{"compound": "monoclinic HfO₂", "space_group": "#14", "system": "Si_{Hf}–C_{O} center, 4-fold Hf-coordinated O site, mean distance 2.20 Å, total magnetic moment 0 μB for q = +2 and 1 μB for q = +1, metastable configuration for q = +2", "method": "r2SCAN meta-GGA", "remark": "it has rearranged away from the named sites; one charge is never the lowest (negative U); such barriers missed their lab check, and real ones can be far lower", "classical capture barrier from the configuration-coordinate curves (electron capture at charge +2) [eV]": 0.82, "Marcus capture barrier (electron capture at charge +2) [eV]": 0.73}